First-principles data

Formula, Space group, System, Method, Remark, Result
BiAlO3, Pcca, -, r2SCAN meta-GGA, -, ΔEf -2.32 eV per atom
Bi2ScLi3, P-3m1, -, HSE06 hybrid DFT, -, DOS within ~0.2 eV of EF 0.090 states/eV per atom
NbAlO4, P2/c, -, GW (G0W0 from r2SCAN), -, calculated electronic band gap 4.99 eV
Ba2MnSe4, I4/mmm, -, DFT (PBEsol), not the ground state; doubtful: it relaxed to a cell whose proportions differ from the given one's by over 8%, V/N 26.8 Å³/atom
NiCaO2, P4/mmm, -, r2SCAN meta-GGA, -, V/N 11.4 Å³/atom
BaMoAsO6, P-31c, -, HSE06 hybrid DFT, -, calculated electronic band gap 1.66 eV
SnSi2O6, C222, pressure: 5 GPa, optB88-vdW, -, me* 0.66 mₑ
GaBN2, R3m, -, SCAN, -, calculated min. direct gap 3.709 eV
Pd2Ti4Si3Ge, Amm2, -, MACE-MPA-0 (machine-learned potential), -, V/N 15.1 Å³/atom
In2CdCu2Se5, Cm, -, MACE-MPA-0+D3(BJ) (machine-learned potential), -, bulk modulus B0 57 GPa
Hf2VS2Se4, Cm, -, rev-vdW-DF2, -, net spin moment 0.13 μB per atom
Y3CuSe6, P-1, +2% uniaxial strain along [001], HSE06 hybrid DFT, -, ΔE vs. the undeformed cell 1.954 meV atom⁻¹; uniaxial normal stress (compression negative) 1.220 GPa
PdBaO3, P63mc, -, MGGAC, -, me* 1.80 mₑ
Al4Pd3CoSr2, P-4m2, keeping the Sr2CoPd3Ga4 lattice, r2SCAN meta-GGA, doubtful: it relaxed to a cell whose proportions differ from the given one's by over 8%, DOS within ~0.2 eV of EF 0.466 states/eV per atom; near-EF spin polarization 5.55 %; largest atomic spin magnetic moment 1.489 μB
Pt4Cr, P-1, -, DFT (PBEsol), -, longest center-to-vertex distance in the Pt coordination polyhedron 2.793 Å
C12H12N2Te2, P-1, -, r2SCAN+rVV10+SOC, -, calculated min. direct gap 1.552 eV